{"formula": "orthorhombic Cs2PtO2", "sg": "#71", "xc": "DFT-r2SCAN", "net moment [μB per atom]": 0.00}
{"formula": "trigonal BaAlSiH", "sg": "#164", "xc": "DFT-r2SCAN", "energy of formation [eV per atom]": -0.53}
{"formula": "monoclinic Li2Mn2GaTe5", "sg": "#4", "xc": "DFT-r2SCAN", "net moment [μB per atom]": 0.90}
{"formula": "monoclinic Sr3Si2As4", "sg": "#15", "xc": "DFT-PBE", "density [g/cm³]": 4.15, "energy above competing phases [meV/atom]": -45, "cohesive energy [eV/atom]": 3.71}
{"formula": "LaAcN3", "sg": "I213", "xc": "DFT-r2SCAN", "volume [Å³ per atom]": 15.9}
{"formula": "tetragonal CsRh2P2", "sg": "#139", "xc": "DFT-PBE", "energy of formation [eV per atom]": -0.77}
{"formula": "triclinic TlAlF4·H2O", "sg": "#2", "xc": "DFT-r2SCAN", "volume [Å³ per atom]": 12.4}
{"formula": "tetragonal Rb2AgPtBr6", "sg": "#139", "xc": "HSEsol", "largest atomic moment [μB]": 0.39, "magnetisation [T]": 0.02}
{"formula": "FeGeO3(OH)", "sg": "Pmn21", "xc": "r²SCAN+U", "bulk modulus [GPa]": 185}
{"formula": "SrRe2O8", "sg": "I4/m", "xc": "optB86b-vdW", "net moment [μB per atom]": 0.00}
{"formula": "hexagonal YCo3Ni2", "sg": "#191", "xc": "DFT-r2SCAN", "volume [Å³ per atom]": 13.6}
{"formula": "KFeO2", "sg": "I-42d", "xc": "r²SCAN+U", "mean linear thermal expansion at 300 K in the full quasi-harmonic approximation by r2SCAN+U [10⁻⁶/K]": 13.6, "share of the positive part of the expansion at 300 K that modes with a negative Grüneisen parameter cancel, by r2SCAN+U [%]": 9}
{"formula": "half-Heusler ScAuSn", "sg": "#216", "xc": "r²SCAN+rVV10", "density [g/cm³]": 8.97, "energy above competing phases [meV/atom]": -158, "cohesive energy [eV/atom]": 4.69}
{"formula": "orthorhombic VOBr", "sg": "#59", "xc": "r²SCAN+U", "largest atomic moment [μB]": 1.53, "magnetisation [T]": 0.00, "lead of parallel spins over the best other order [meV per magnetic atom]": -8}
{"formula": "orthorhombic K3Cr4F12", "sg": "#25", "xc": "r²SCAN+U", "largest atomic moment [μB]": 3.17, "magnetisation [T]": 0.64, "lead of parallel spins over the best other order [meV per magnetic atom]": 7.8}
{"formula": "monoclinic Mn9O10", "sg": "#8", "xc": "r²SCAN+U", "net moment [μB per atom]": 0.00}
{"formula": "rhombohedral Li2RhCdSn", "sg": "#160", "xc": "r²SCAN+rVV10", "volume [Å³ per atom]": 16.5}
{"formula": "monoclinic LiAlO2", "sg": "#12", "xc": "DFT-r2SCAN", "bulk modulus [GPa]": 172}
{"formula": "tetragonal Mn2FeZnC", "sg": "#123", "case": "double counting: fixed, kelvin: 600", "xc": "PBEsol+DMFT at 600 K with a fixed double counting", "magnetic ions' share of the states at the poorer edge of the gap by DMFT, taken as 0 if there is no gap or a wide band sets it [%]": 0.0}
{"formula": "PaCo3B2", "sg": "P6/mmm", "xc": "DFT-r2SCAN", "largest atomic moment [μB]": 0.45, "magnetisation [T]": 0.13, "size of the spin polarisation at Fermi level [%]": 29, "lead of parallel spins over the best other order [meV per magnetic atom]": 11}
{"formula": "rhombohedral FeTiF6", "sg": "#148", "xc": "r²SCAN+rVV10", "largest atomic moment [μB]": 3.54, "magnetisation [T]": 0.47, "lead of parallel spins over the best other order [meV per magnetic atom]": 1}
{"formula": "LaNi3Mn4O12", "sg": "Im-3", "xc": "DFT-r2SCAN", "volume [Å³ per atom]": 9.8}
{"formula": "hexagonal Co2Ge", "sg": "P63/mmc", "xc": "DFT-r2SCAN", "largest atomic moment [μB]": 1.57, "magnetisation [T]": 0.00, "size of the spin polarisation at Fermi level [%]": 0.0, "lead of parallel spins over the best other order [meV per magnetic atom]": -40}
{"formula": "U2ZrB2N3", "sg": "Cmmm", "xc": "DFT-r2SCAN", "energy of formation [eV per atom]": -1.36}